Simulation summary

r2SCAN+U run on Nb4 O12 V1 in P1 finished: Vzz(V) = 3.98 ×10²¹ V/m², asymmetry parameter of the electric field gradient at V = 0.43, abs(CQ) for V = 5.01 MHz, maximum vanadium nuclear quadrupole resonance (NQR) frequency = 1.05 MHz
DFT (r2SCAN) run on Fe4 Ni3 in P6/mmm finished: m(Ni) = 0.76 Bohr magnetons
DFT (r2SCAN) run on Cl3 Cu1 K1 Na1 in Cmcm finished: ΔE(VB1–VB2) = 0.00 eV
DFT (r2SCAN) run on Ge1 La3 Zn2 in P-3m1 finished: imaginary part of the dielectric constant due to interband transitions at 3 eV = 12, imaginary part of the dielectric constant due to interband transitions at 5 eV = 6.7
DFT (r2SCAN) run on Al2 Co1 Nb1 in P4/mmm finished: plasma frequency ωp = 4.27 eV, rms band velocity at the Fermi level = 5.01 ×10⁵ m/s, resistivity–mean free path product (ρλ) = 14.6 ×10⁻¹⁶ Ω m², lowest plasma frequency ωp = 2.58 eV, max. plasma freq. = 4.90 eV, ρλ product along the best axis = 11.2 ×10⁻¹⁶ Ω m²
DFT (r2SCAN) run on Fe1 Ga1 Y1 in C2/m finished: magnetisation μ0M = 0.36 T, degree of spin polarisation at the Fermi energy = -24 %
DFT (r2SCAN) run on HfZrMoAu in P4mm finished: imaginary part of the dielectric constant due to interband transitions at 3 eV = 20, imaginary part of the dielectric constant due to interband transitions at 5 eV = 11
r2SCAN shifted to the HSE06 gap run on ordered CuGaTe0.5Se1.5 in C2 finished: n (λ = 589 nm, E at 52° to c) = 3.33, n (E ∥ b, λ = 589 nm) = 3.38, RI at 589 nm (vibration direction 25° from a) = 3.41
DFT (r2SCAN) run on C2 In1 Ti4 in R-3m finished: density of states at the Fermi level = 0.49 per eV per atom
r2SCAN+rVV10 run on Br6 Mg1 Pu1 in P-31m finished: Bader volume averaged over Mg sites = 5.9 Å3, Bader volume averaged over Pu sites = 19.3 Å3, Bader volume averaged over Br sites = 38.9 Å3
DFT (r2SCAN) run on Pt4 Sn12 Y1 in Im-3 finished: Y 4d electron count per atom (filled states) = 2.0, centre of gravity of the occupied Y 4d states with respect to the Fermi energy = -2.08 eV, Pt 5d electron count per atom (filled states) = 9.0, centre of gravity of the occupied Pt 5d states with respect to the Fermi energy = -3.75 eV, Sn 5s electron count per atom (filled states) = 1.5, centre of gravity of the occupied Sn 5s states with respect to the Fermi energy = -7.14 eV
DFT (r2SCAN) run on Fe1 Nb1 Si1 in Pnma finished: largest magnetic moment from the spin density integrated over an atomic sphere = 2.35 Bohr magnetons, splitting between spin-up and spin-down bands averaged over the top 1 eV of filled states = 0.085 eV, average spin splitting in the lowest 1 eV of unoccupied states = 0.059 eV, energy difference E_non-AM − EAM between the most stable non-altermagnetic and altermagnetic orders = 24 meV per magnetic atom
DFT (r2SCAN) run on Ag1 La3 Ru1 in Pnma finished: Ag 4d electron count per atom (filled states) = 9.7, centre of gravity of the occupied Ag 4d states with respect to the Fermi energy = -5.10 eV
DFT (r2SCAN) run on Ce1 Ge4 Ni9 in I4/mcm finished: volume dependence of the magnetic moment, ∂ln m/∂ln V = 1.17, incompressibility K = 171 GPa
r2SCAN+rVV10 run on Ag2 Br2 Cs1 F1 in P2_1/m finished: calculated energy gap = 1.8 eV
DFT (r2SCAN) run on Os3 Pu2 Si1 in R-3m finished: Vzz(Si) = -1.56 ×10²¹ V/m², asymmetry parameter of the electric field gradient at Si = 0.00
r2SCAN+rVV10 run on C5H4CuN3O in Pnma finished: Pugh's ratio B/G = 3.62, longitudinal wave speed cL = 3.65 km s⁻¹, transverse acoustic velocity = 1.64 km s⁻¹, average sound velocity = 1.85 km s⁻¹, θD = 252 K, minimum lattice contribution to the thermal conductivity = 0.81 W m-1 K-1
r2SCAN+rVV10 run on Bi2 Fr1 Mg4 Sb1 in P4/mmm finished: V/N = 33 Å³ per atom
DFT (r2SCAN) run on Br2 F6 Rb3 Ta1 in C2/m finished: ΔEf = -2.9 eV/atom
DFT (r2SCAN) run on Al4 Pt1 Sr1 in Cmcm finished: unscreened Drude plasma energy = 4.91 eV, minimum Drude plasma frequency over polarization directions = 3.31 eV, energy of the lowest-lying plasmon = 14.36 eV, −ε1/ε2 at 633 nm = 0.37, solar absorptance αs (opaque) = 35 %, VLT (10 nm film) = 26 %
DFT (r2SCAN) run on Sc6Sn2Ge in P-62m finished: absorption cross section per unit volume of a small sphere in water from 400 to 700 nm = 16 μm²/μm³, absorption cross section per unit volume of a small sphere in water from 700 to 1350 nm = 4.8 μm²/μm³
r2SCAN+rVV10 run on La6Ge2Se3S in C2/m finished: unscreened Drude plasma energy = 3.37 eV, minimum Drude plasma frequency over polarization directions = 3.26 eV, energy of the lowest-lying plasmon = 11.75 eV, solar absorptance αs (opaque) = 65 %, VLT (10 nm film) = 54 %, width of the hyperbolic frequency range = 0.00 eV
DFT (r2SCAN) run on Sc3Hf4ZrN8 in R-3m finished: 450 nm reflectance = 10 %, 550 nm reflectance = 89 %, 633 nm reflectance = 93 %, 650 nm reflectance = 93 %
r2SCAN+rVV10 run on Al1 In1 S3 in Cmc2_1 finished: ∂Eg/∂p = -88.6 meV/GPa, calculated dE_g/d ln V = 3.36 eV, calculated derivative of the smallest direct gap with respect to ln V = 1.66 eV, incompressibility K = 37.9 GPa
DFT (r2SCAN) run on Au1 Cu1 In1 Mg1 in F-43m finished: bulk elastic modulus = 98 GPa
DFT (r2SCAN) run on Y3IrGa3Si2 in P-62m finished: Bader volume averaged over Y sites = 15.3 Å3, Bader volume averaged over Ir sites = 24.9 Å3, Bader volume averaged over Ga sites = 16.9 Å3, Bader volume averaged over Si sites = 25.4 Å3
r2SCAN+rVV10 run on C2H10N2OS3W in P2_1/c finished: ⟨q_Bader⟩(N) = -1.15 e, ⟨q_Bader⟩(H) = 0.33 e, ⟨q_Bader⟩(W) = 2.11 e, ⟨q_Bader⟩(C) = 0.29 e, ⟨q_Bader⟩(O) = -1.07 e, ⟨q_Bader⟩(S) = -0.86 e
r2SCAN+rVV10 run on Bi5 Sr5 Zn2 in C2/m finished: ⟨q_Bader⟩(Sr) = 1.37 e, ⟨q_Bader⟩(Zn) = -0.19 e, ⟨q_Bader⟩(Bi) = -1.29 e
DFT (r2SCAN) run on Ti2MoGe in P4/mmm finished: Bader volume averaged over Ti sites = 10.7 Å3, Bader volume averaged over Mo sites = 20.6 Å3, Bader volume averaged over Ge sites = 20.4 Å3
DFT (r2SCAN) run on Zr6RhCu5 in Cmmm (remark: metallic, and in good metals electrons carry most of the heat) finished: Pugh's ratio B/G = 3.74, longitudinal wave speed cL = 4.80 km s⁻¹, transverse acoustic velocity = 2.13 km s⁻¹, average sound velocity = 2.40 km s⁻¹, θD = 276 K, minimum lattice contribution to the thermal conductivity = 0.75 W m-1 K-1
DFT (r2SCAN) run on N4 Sc3 Zr2 in R-3m finished: interstitial electron count per f.u. = 0.64
r2SCAN shifted to the HSE06 gap + spin-orbit coupling run on Hf1 Pb2 S4 in Pbam finished: refractive index along the a axis at 589 nm = 4.06, n (E ∥ b, λ = 589 nm) = 3.49, c-axis refractive index at 589 nm = 3.80